Computed values

K$_{3}$Mn$_{2}$Si$_{2}$O$_{8}$ (space group P2) was studied in DFT-PBE, where its total magnetic moment per atom equals 0.00 μ_B/atom.